a-Ag₂₄Se₇₆ / r2SCAN+rVV10 (remark: a learned potential made the glass) / material density 5.663 g/cm^3 / tensile modulus 25.367 GPa / CN_avg 3.410 / average bond length 2.594 Å / formation energy 0.054 eV/atom
a-SiMgOxNy (Si:Mg = 95:5, O:N = 87:13) / r2SCAN+rVV10 (remark: a learned potential made the glass; the cells have voids) / minimum thermal conductivity κ_min at 300 K from the Cahill model 1.2 W/mK / Cahill-Pohl minimum thermal conductivity at high temperature 1.4 W/mK / longitudinal sound velocity 6.66 km/s / shear-wave velocity VS 3.92 km/s
amorphous Si58Mg37Ti5 oxide / r2SCAN meta-GGA (remark: a learned potential made the glass) / formation energy -2.920 eV/atom
a-Ta₀.₆Ba₀.₄O₁.₉ / r2SCAN meta-GGA (remark: a learned potential made the glass) / static dielectric constant 14.008
amorphous Ge34Sb34Se32 / r2SCAN+rVV10 (remark: a learned potential made the glass; this method failed its lab check; its conductivities tend to be low) / thermal conductivity (Allen-Feldman, 100 K) 0.164 W/mK / thermal conductivity (Allen-Feldman, 150 K) 0.173 W/mK / thermal conductivity (Allen-Feldman, 200 K) 0.177 W/mK / thermal conductivity (Allen-Feldman, 250 K) 0.178 W/mK / thermal conductivity (Allen-Feldman, 400 K) 0.180 W/mK / thermal conductivity (Allen-Feldman, 500 K) 0.181 W/mK
a-In₀.₆₇Si₀.₁₅Sn₀.₁Zn₀.₀₈O₁.₅₉ / r2SCAN+rVV10 (remark: a learned potential made the glass) / material density 6.148 g/cm^3 / tensile modulus 109.168 GPa / average cation coordination 5.356 / average bond length 2.079 Å / formation energy -1.973 eV/atom
a-Si₀.₇₃Al₀.₂₂Ca₀.₀₅O₁.₈₄ / r2SCAN+rVV10 (remark: a learned potential made the glass) / high-frequency dielectric constant ε∞ 2.29 / static dielectric constant 5.00
amorphous Si71Ca29 oxynitride with 66% N / r2SCAN+rVV10 (remark: a learned potential made the glass) / harmonic cV at 500 K 0.911 J g⁻¹ K⁻¹ / harmonic cV at 600 K 0.967 J g⁻¹ K⁻¹